r²SCAN predicts that the (110) surface of Ba2ZnWO6 (Fm-3m) (ending in 2 O over Ba2ZnWO2) has a surface energy of 0.97 J/m².
r²SCAN predicts that AuGaO2(01-12) surface (R-3m) (terminated by O over AuGa) has a surface energy of 0.84 J/m².
r2SCAN+rVV10 gives BaGa2Sb2(0 1 1) surface (Pnma) (terminated by Sb over Ga) a surface energy of 0.60 J/m².
r²SCAN predicts that InMg2Sc3(10-10) surface (P-3m1) (terminated by ScMg over ScIn) has a surface energy of 1.30 J/m².
r²SCAN predicts that C2CoSc(1 1 1) surface (P4/nmm) (terminated by C over ScC) has a surface energy of 1.67 J/m².
r²SCAN predicts that the (10-10) surface of Pr2O2Se (P-3m1) (ending in half a plane of Se over PrO) has a surface energy of 1.06 J/m².
r²SCAN predicts that Hf6N8Sc(1 1 1) surface (Fm-3m) (terminated by a half layer of Hf over 4 N) has a surface energy of 2.70 J/m².
r²SCAN predicts that FeNb4Si(0 0 1) surface (P4/mcc) (terminated by a half layer of FeSi over 4 Nb) has a surface energy of 2.51 J/m².
r2SCAN+rVV10 predicts that K3NbS4(0 1 1) surface (Pnma) (terminated by S over S) has a surface energy of 0.36 J/m².
r²SCAN gives CrS3Y(1 0 0) surface (Pnma) (terminated by 2 S over Y) a surface energy of 0.89 J/m².
r²SCAN gives sulfoapatite Ba10O24P6S(0001) surface (terminated by Ba over 3 O) a surface energy of 0.50 J/m².
r²SCAN gives Al3Ho2Si2(0 0 1) surface (C2/m) (terminated by Si over Ho) a surface energy of 1.30 J/m².
r²SCAN gives Sn3Yb(1 1 0) surface (Pm-3m) (terminated by a half layer of YbSn over 2 Sn) a surface energy of 0.64 J/m².
r²SCAN gives the (10-110) surface of Ti5CN4 (R-3m) (ending in Ti5CN4 over Ti5CN4) a surface energy of 1.56 J/m².
r²SCAN gives L12 Rh3Ta(1 1 0) surface (terminated by a half layer of Rh over TaRh) a surface energy of 2.88 J/m².
r²SCAN predicts that C4CoSc3(0 0 1) surface (Immm) (terminated by Sc over 2 C) has a surface energy of 1.96 J/m².
r2SCAN+rVV10 predicts that BiLa2N(1 0 1) surface (P4/nmm) (terminated by Bi over La) has a surface energy of 1.17 J/m².
r²SCAN predicts that CCr2Si2Y2(2 0 -1) surface (C2/m) (terminated by a half layer of C over Y) has a surface energy of 1.94 J/m².
r²SCAN gives AgCuO4P(0 1 0) surface (Pbca) (terminated by AgCuO2 over O) a surface energy of 0.65 J/m².
r²SCAN predicts that Ba4O10Ti3(1 0 0) surface (I4/mmm) (terminated by Ba4O10Ti3 over Ba4O10Ti3) has a surface energy of 1.08 J/m².
r²SCAN gives Cu2InMn(1 0 0) surface (Fm-3m) (terminated by a half layer of Cu over MnIn) a surface energy of 1.46 J/m².
r²SCAN predicts that the (01-12) surface of MgZr4C3 (R-3m) (ending in Zr over C, Zr and MgC) has a surface energy of 2.06 J/m².
r²SCAN gives the (110) surface of Na3NiH5 (Cmcm) (ending in H over Na) a surface energy of 0.39 J/m².
r²SCAN predicts that Li2Sn5(1 0 0) surface (P4/mbm) (terminated by a half layer of Sn over Sn and Li) has a surface energy of 0.46 J/m².